Computed values

Within hybrid DFT (HSE06), a Ca-on-Y substitution paired with a N-on-O substitution in bixbyite O3Y2 (charge -1, spin 1/2, on the Y site with 6 O at a mean 2.28 Å, about C1 symmetry, nucleus: Y with 5 O at 2.25 to 2.37 Å and 1 N at 2.30 Å, 2.3 Å from the atom with the most spin) (remark: the isotropic part lacks core polarization) is found to have a smallest-magnitude principal value of the ⁸⁹Y hyperfine tensor of 6.93 MHz, a ⁸⁹Y principal hyperfine coupling constant (intermediate in magnitude) of 8.09 MHz and a largest-magnitude principal value of the ⁸⁹Y hyperfine tensor of 8.35 MHz.
An Y-on-Zr substitution paired with an O vacancy in HfO4Zr (Pc) (polar orthorhombic phase, Hf and Zr in alternate (001) planes, charge 0, spin 1/2, on the O site with 1 Hf and 2 Zr at a mean 2.11 Å, about C1 symmetry, nucleus: Y with 7 O at 2.20 to 3.00 Å, part of the defect, 3.82 Å from the atom with the most spin) was studied in hybrid DFT (HSE06) (remark: the isotropic part lacks core polarization), where its smallest-magnitude principal value of the ⁸⁹Y hyperfine tensor equals -64.8 MHz, its ⁸⁹Y principal hyperfine coupling constant (intermediate in magnitude) equals -65.3 MHz and its largest-magnitude principal value of the ⁸⁹Y hyperfine tensor equals -83.3 MHz.
An Y-on-Ge substitution in alpha-quartz GeO2 (P3121) (charge +1, spin 1, about C1 symmetry, nucleus: Y with 7 O at 2.01 to 2.87 Å, part of the defect, 3.27 Å from the atom with the most spin) was studied in hybrid DFT (HSE06) (remark: a lower, rearranged state exists; the ground state is unsure; the isotropic part lacks core polarization), where its smallest-magnitude principal value of the ⁸⁹Y hyperfine tensor equals 2.69 MHz, its ⁸⁹Y principal hyperfine coupling constant (intermediate in magnitude) equals 2.78 MHz and its largest-magnitude principal value of the ⁸⁹Y hyperfine tensor equals 2.91 MHz.
Within hybrid DFT (HSE06), Ti on Hf's site next to Y on Hf's site in monoclinic HfO2 (P21/c) (charge 0, spin 1/2, about C1 symmetry, nucleus: Y with 7 O at 2.15 to 2.46 Å, part of the defect, 4.54 Å from the atom with the most spin) (remark: a lower, rearranged state exists; the isotropic part lacks core polarization) is found to have a smallest-magnitude principal value of the ⁸⁹Y hyperfine tensor of -4.97 MHz, a ⁸⁹Y principal hyperfine coupling constant (intermediate in magnitude) of -5.00 MHz and a largest-magnitude principal value of the ⁸⁹Y hyperfine tensor of -9.46 MHz.